Simulation summary

| formula | space group | functional | result |
|---|---|---|---|
| orthorhombic TiNbMoCo | Imm2 | PET-OMat-S (machine-learned potential) | G_VRH 55.07 GPa; Young's modulus (Voigt–Reuss–Hill average) 149.2 GPa; Poisson's ratio νH in the Hill approximation 0.355; longitudinal wave speed cL in a polycrystal 5.527 km/s; shear sound speed (polycrystalline) 2.621 km/s; Debye temperature from elastic constants 353.6 K |
| orthorhombic MgAl3Sc2Cd2 | Immm | PET-OMAD-S (machine-learned potential) | G_VRH 32.57 GPa; Young's modulus (Voigt–Reuss–Hill average) 84.50 GPa; frequency of the highest optical mode at Γ in the computed cell 287.3 cm^-1; Poisson's ratio νH in the Hill approximation 0.297; longitudinal wave speed cL in a polycrystal 4.954 km/s; shear sound speed (polycrystalline) 2.661 km/s |
| monoclinic BaCaCu8P4 | C2/m | PET-OMat-S (machine-learned potential) | G_VRH 27.98 GPa; Young's modulus (Voigt–Reuss–Hill average) 73.73 GPa; frequency of the highest optical mode at Γ in the computed cell 332.0 cm^-1; ΔE_mix vs. Cmmm BaCu4P2 and Cmmm CaCu4P2 32.94 meV/atom; Poisson's ratio νH in the Hill approximation 0.318; longitudinal wave speed cL in a polycrystal 4.247 km/s |
| tetragonal BaSr2SnO | P4/mmm | DFT (PBEsol) | G_VRH 34.24 GPa; Young's modulus (Voigt–Reuss–Hill average) 82.28 GPa; frequency of the highest optical mode at Γ in the computed cell 253.4 cm^-1; ΔE_mix vs. Pm-3m Ba3SnO and Pm-3m Sr3SnO 22.74 meV/atom; Poisson's ratio νH in the Hill approximation 0.201; longitudinal wave speed cL in a polycrystal 4.185 km/s |
| monoclinic Cu2HgIn2S5 | Cm | MACE-MPA-0 (machine-learned potential) | G_VRH 20.35 GPa; Young's modulus (Voigt–Reuss–Hill average) 54.61 GPa; Poisson's ratio νH in the Hill approximation 0.342; longitudinal wave speed cL in a polycrystal 4.040 km/s; shear sound speed (polycrystalline) 1.980 km/s; Debye temperature from elastic constants 232.9 K |
| trigonal Ba2Ag | P-3m1 | SevenNet-l3i5 (machine-learned potential) | G_VRH 6.12 GPa; Young's modulus (Voigt–Reuss–Hill average) 17.52 GPa; elastic tensor component C11 51.95 GPa; elastic tensor component C12 39.32 GPa; elastic tensor component C13 55.90 GPa; elastic tensor component C33 74.19 GPa |
| monoclinic Mn3Fe6CoNi5 | Cm | MEAM (force field) | G_VRH 56.78 GPa; Young's modulus (Voigt–Reuss–Hill average) 153.4 GPa; frequency of the highest optical mode at Γ in the computed cell 281.9 cm^-1; ΔE_mix vs. R-3m MnFe2Co2 and R-3m MnFe2Ni2 -1.544 meV/atom; Poisson's ratio νH in the Hill approximation 0.351; longitudinal wave speed cL in a polycrystal 5.519 km/s |
| tetragonal TaCo2Al5 | I4/mmm | PET-OMat-S (machine-learned potential) | G_VRH 93.36 GPa; Young's modulus (Voigt–Reuss–Hill average) 229.4 GPa; elastic tensor component C11 259.1 GPa; elastic tensor component C12 81.44 GPa; elastic tensor component C13 91.82 GPa; elastic tensor component C33 220.2 GPa |
| monoclinic Na2Li2HfO4 | C2/m | SevenNet-l3i5+D3(BJ) (machine-learned potential) | G_VRH 45.21 GPa; Young's modulus (Voigt–Reuss–Hill average) 113.0 GPa; Poisson's ratio νH in the Hill approximation 0.250; longitudinal wave speed cL in a polycrystal 5.355 km/s; shear sound speed (polycrystalline) 3.092 km/s; Debye temperature from elastic constants 449.0 K |
| monoclinic Hf3TiN4Se2 | Cm | PET-OMat-S (machine-learned potential) | G_VRH 74.14 GPa; Young's modulus (Voigt–Reuss–Hill average) 190.0 GPa; frequency of the highest optical mode at Γ in the computed cell 667.5 cm^-1; ΔE_mix vs. P-3m1 Ti2N2Se and P-3m1 Hf2N2Se 12.15 meV/atom; Poisson's ratio νH in the Hill approximation 0.281; longitudinal wave speed cL in a polycrystal 5.197 km/s |
| monoclinic K2Li2RhO4 | C2/m | DFT (PBEsol) | G_VRH 42.08 GPa; Young's modulus (Voigt–Reuss–Hill average) 107.2 GPa; highest spin magnetic moment among all atomic sites 0.539 μ_B; Poisson's ratio νH in the Hill approximation 0.273 |
| Cs2SeO3 | P-3m1 | SevenNet-l3i5 (machine-learned potential) | G_VRH 6.79 GPa; Young's modulus (Voigt–Reuss–Hill average) 18.34 GPa; elastic tensor component C11 34.52 GPa; elastic tensor component C12 17.94 GPa; elastic tensor component C13 14.12 GPa; elastic tensor component C33 26.71 GPa |
| Ca2Hf3ZrIr4 | C222 | SevenNet-0 (machine-learned potential) | G_VRH 22.37 GPa; Young's modulus (Voigt–Reuss–Hill average) 63.09 GPa; frequency of the highest optical mode at Γ in the computed cell 177.6 cm^-1; ΔE_mix vs. I4/mmm CaHf2Ir2 and I4/mmm CaZr2Ir2 -0.221 meV/atom; Poisson's ratio νH in the Hill approximation 0.410; longitudinal wave speed cL in a polycrystal 3.657 km/s |
| cubic TiMnIrGe | F-43m | DFT (PBEsol) | G_VRH 107.8 GPa; Young's modulus (Voigt–Reuss–Hill average) 282.0 GPa; elastic tensor component C11 393.4 GPa; elastic tensor component C12 169.0 GPa; elastic tensor component C44 105.0 GPa; Poisson's ratio νH in the Hill approximation 0.307 |
| rhombohedral CoPt3Cu3 | R3m | MACE-MPA-0 (machine-learned potential) | G_VRH 61.44 GPa; Young's modulus (Voigt–Reuss–Hill average) 165.8 GPa; elastic tensor component C11 320.6 GPa; elastic tensor component C12 147.7 GPa; elastic tensor component C13 115.3 GPa; elastic tensor component C33 269.5 GPa |
| monoclinic Fe6PtNi2 | C2/m | PET-OMat-S (machine-learned potential) | G_VRH 38.28 GPa; Young's modulus (Voigt–Reuss–Hill average) 106.3 GPa; Poisson's ratio νH in the Hill approximation 0.389; longitudinal wave speed cL in a polycrystal 4.616 km/s; shear sound speed (polycrystalline) 1.966 km/s; Debye temperature from elastic constants 288.5 K |
| orthorhombic Ba2STe | Pmmn | PET-OMAD-S (machine-learned potential) | G_VRH 20.11 GPa; Young's modulus (Voigt–Reuss–Hill average) 51.02 GPa; Poisson's ratio νH in the Hill approximation 0.268; longitudinal wave speed cL in a polycrystal 3.599 km/s; shear sound speed (polycrystalline) 2.025 km/s; Debye temperature from elastic constants 201.7 K |
| MgCd2Zn3O6 | P31m | SevenNet-0 (machine-learned potential) | G_VRH 32.01 GPa; Young's modulus (Voigt–Reuss–Hill average) 87.82 GPa; elastic tensor component C11 158.0 GPa; elastic tensor component C12 94.62 GPa; elastic tensor component C13 87.87 GPa; elastic tensor component C33 172.2 GPa |
| monoclinic Sc8Rh4Co2NiPd | P2/m | PET-OMat-S (machine-learned potential) | G_VRH 43.75 GPa; Young's modulus (Voigt–Reuss–Hill average) 117.0 GPa; frequency of the highest optical mode at Γ in the computed cell 298.5 cm^-1; ΔE_mix vs. R-3m Sc4Rh2CoPd and R-3m Sc4Rh2CoNi 0.120 meV/atom; Poisson's ratio νH in the Hill approximation 0.337; longitudinal wave speed cL in a polycrystal 5.194 km/s |
| tetragonal Pt4Ni5PdCu2 | I4mm | EAM (force field) | G_VRH 53.48 GPa; Young's modulus (Voigt–Reuss–Hill average) 145.8 GPa; frequency of the highest optical mode at Γ in the computed cell 262.5 cm^-1; ΔE_mix vs. P4/mmm Pt2Pd3Cu and P4/mmm Pt2Ni3Cu -0.939 meV/atom; Poisson's ratio νH in the Hill approximation 0.363; longitudinal wave speed cL in a polycrystal 4.154 km/s |
| orthorhombic Sc4Sb3Te | Cmmm | PET-OMat-S (machine-learned potential) | G_VRH 33.17 GPa; Young's modulus (Voigt–Reuss–Hill average) 85.00 GPa; Poisson's ratio νH in the Hill approximation 0.281; longitudinal wave speed cL in a polycrystal 4.465 km/s; shear sound speed (polycrystalline) 2.463 km/s; Debye temperature from elastic constants 277.5 K |
| BaPd2SnSb | P4/nmm | PET-MAD-S 1.6 (machine-learned potential) | G_VRH 12.96 GPa; Young's modulus (Voigt–Reuss–Hill average) 36.66 GPa; elastic tensor component C11 111.0 GPa; elastic tensor component C12 36.34 GPa; elastic tensor component C13 61.17 GPa; elastic tensor component C33 103.5 GPa |
| Cs2Al2P2S | C2/m | SevenNet-l3i5 (machine-learned potential) | G_VRH 13.16 GPa; Young's modulus (Voigt–Reuss–Hill average) 33.40 GPa; Poisson's ratio νH in the Hill approximation 0.269; longitudinal wave speed cL in a polycrystal 3.517 km/s; shear sound speed (polycrystalline) 1.976 km/s; Debye temperature from elastic constants 212.7 K |
| SrMg6AlIn | P4mm | MACE-MPA-0 (machine-learned potential) | G_VRH 16.25 GPa; Young's modulus (Voigt–Reuss–Hill average) 42.35 GPa; frequency of the highest optical mode at Γ in the computed cell 243.3 cm^-1; ΔE_mix vs. P4/mmm SrMg6Al2 and P4/mmm SrMg6In2 1.217 meV/atom; Poisson's ratio νH in the Hill approximation 0.303; longitudinal wave speed cL in a polycrystal 4.566 km/s |